Computed values

We ran r²SCAN on Y<sub>2</sub>MgZn<sub>16</sub> (space group R3m, rhombohedral) and found that its calculated VBM–CBM gap is 0.00 eV.
We ran r²SCAN on CeScSi-type TbTiGe and found that its g(E<sub>F</sub>) is 0.45 per eV per atom.
We ran r2SCAN+U on Li4NiRuO6 (space group C2) and found that its formation energy is -1.76 eV per atom.
We ran r²SCAN on HfPdPtAu (space group I-4m2) and found that its shear elastic modulus is 82.8 GPa, its modulus of elasticity is 219 GPa, its Poisson's ratio σ is 0.32, its calculated density is 17 g/cm^3, its incompressibility K is 205 GPa and its A<sub>U</sub> is 0.57.
We ran r²SCAN on CuSbOS (space group Pbcm) and found that its formation energy is -0.70 eV per atom.
We ran r²SCAN on Ca<sub>3</sub>Pd<sub>2</sub>As<sub>4</sub> (space group C2/m, monoclinic) and found that its CIELAB lightness L* is 71, its a* value is 1, its color parameter b* is 0.00 and its colour coordinate C* (CIELAB) is 1.
We ran r²SCAN on HfZr<sub>5</sub>N<sub>3</sub> (space group Cmmm, orthorhombic) and found that its CIELAB lightness L* is 71, its a* value is 0.00, its color parameter b* is 1 and its colour coordinate C* (CIELAB) is 1.
When CaBi2(O2)(PO4)2 (space group Fdd2) is calculated with r²SCAN, the zz component of the Ca electric-field-gradient tensor in its principal axis system is -1.91 ×10²¹ V/m², the (V<sub>xx</sub> − V<sub>yy</sub>)/V<sub>zz</sub> at the Ca site is 0.45, the Ca quadrupolar coupling magnitude is 1.88 MHz, the highest-frequency Ca NQR line is 0.395 MHz, the zz component of the Bi electric-field-gradient tensor in its principal axis system is -16.9 ×10²¹ V/m² and the (V<sub>xx</sub> − V<sub>yy</sub>)/V<sub>zz</sub> at the Bi site is 0.92.
We ran r²SCAN on Mg2MnPd3 (space group C2/m) and found that its maximum spin moment within an atomic sphere is 4.19 μ_B.
When Sc<sub>3</sub>C<sub>2</sub>Sb (space group P6<sub>3</sub>/mmc, hexagonal) is calculated with r²SCAN, the number of electrons in occupied 3d states per Sc atom is 1.7, the number of electrons in occupied 2p states per C atom is 3.5, the C 2p-band center vs. E<sub>F</sub> (occupied states) is -1.11 eV, the number of electrons in occupied 5s states per Sb atom is 1.7, the Sb 5s-band center vs. E<sub>F</sub> (occupied states) is -9.20 eV and the number of electrons in occupied 5p states per Sb atom is 3.5.
We ran r2SCAN+U+rVV10 on FeH<sub>2</sub>C<sub>8</sub>O<sub>8</sub>F<sub>12</sub> (space group P-1, triclinic) and found that its nearest-neighbour H–O distance is 1.01 Å, its nearest-neighbour C–O distance is 1.22 Å, its nearest-neighbour C–F distance is 1.33 Å and its nearest-neighbour Fe–O distance is 2.06 Å.
We ran r²SCAN on CaNiTa<sub>2</sub>N<sub>4</sub> (space group Cmcm, orthorhombic) and found that its ε<sub>1</sub> at 633 nm is 16 and its ε″(633 nm) is 8.4.
We ran r2SCAN+rVV10 on Cs2(SH)I (space group P21/m) and found that its electron effective mass at 4° from the c axis is 0.27 m₀, its effective mass of electrons along the crystallographic b axis is 0.82 m₀ and its effective electron mass at 4° to the a* axis is 1.0 m₀.
When AgZn<sub>5</sub>Al (space group C2/c, monoclinic) is calculated with r²SCAN, the zz component of the Ag electric-field-gradient tensor in its principal axis system is 6.42 ×10²¹ V/m², the (V<sub>xx</sub> − V<sub>yy</sub>)/V<sub>zz</sub> at the Ag site is 0.37, the zz component of the Al electric-field-gradient tensor in its principal axis system is 2.40 ×10²¹ V/m², the (V<sub>xx</sub> − V<sub>yy</sub>)/V<sub>zz</sub> at the Al site is 0.60, the Al quadrupolar coupling magnitude is 8.52 MHz and the highest-frequency Al NQR line is 2.41 MHz.
We ran r²SCAN on YPdBi (yttrium palladium bismuthide) (space group P6<sub>3</sub>mc, hexagonal) and found that its optical absorption per unit volume of a small spherical particle in water between 400 and 700 nm is 10 μm²/μm³ and its optical absorption per unit volume of a small spherical particle in water between 700 and 1350 nm is 3.5 μm²/μm³.
We ran r2SCAN+rVV10 on ZrW<sub>2</sub>O<sub>8</sub> (zirconium tungstate) (space group C2/m, monoclinic) and found that its energy separation between the two highest valence bands is 0.15 eV.